Calculated properties

Sr4AlRuO8 [Cmmm] was studied in DFT-r2SCAN, where its magnetic moment per atom equals 0.00 μB per atom.